| formula | system | theory | remark | Gibbs energy barrier at 25 °C (largest rise from the reactants or any minimum reached first) [kJ/mol] | log10 of the Eyring rate per bond in s⁻¹ (25 °C, 1 mol/L of etchant) | log10 of the second-order Eyring rate constant per bond in L mol⁻¹ s⁻¹ (25 °C, dilute limit) |
|---|---|---|---|---|---|---|
| the aqueous oxidation of the Ge-Si bond of Ge(SiH3)2(OH)-SiH3 (a cluster model of SiGe) by HO2⁻ | 3 further explicit waters, etchant at 1 mol/L, multistep oxidation | ωB97M-V/SMD//B3LYP-D4 | this method missed its lab check; ωB97M-V's barriers for Ge and SiGe are far above those from measured etch rates | 40.5 | 5.7 | 7.5 |